First-principles data

According to HSE06 ΔSCF on r2SCAN+rVV10 geometries, a Cl atom (bonded to Al) of intact adsorbed AlCl3 on clean (100) surface of silicon with p(2×2) ordering of buckled dimers (coverage 0.85 per nm²) (remark: not checked against measurements) has a core-level Cl 2p3/2 binding-energy shift (relative to Cl bonded to Al in gaseous AlCl3) of -1.95 eV.
At the RPBE ΔSCF on r2SCAN+rVV10 geometries level, a Cl atom (in CH3Cl2Si; bonded to Si, and to Ru of the surface; one of 2 alike) of reacted SiMeCl3 (split into CH3Cl2Si (on Ru) and Cl (on Ru)) on pristine Ru(0001) (coverage 0.99 per nm²) (remark: not checked against measurements; other products may be lower) shows a core-level Cl 2p3/2 binding-energy shift (relative to Cl bonded to Si in gaseous SiMeCl3, after adding the adsorbate-free surface's work function) of -2.19 eV.